{"compound": "bare W(110) slab", "system": "tetrakis(dimethylamido)hafnium adsorbed on a full inhibitor layer of butyltrihydroxysilane (bound by Si(nBu)(OH)3 → SiC4H11O3* + ½ H2; 5.4 per nm²), less one molecule per cell,, 1.48 nm² cell", "method": "optB88-vdW//r²SCAN+rVV10", "remark": "not checked against measurements; the reference layer relaxed to a lower form", "ΔE_ads for the molecularly adsorbed state (negative = stable) [eV]": -0.83}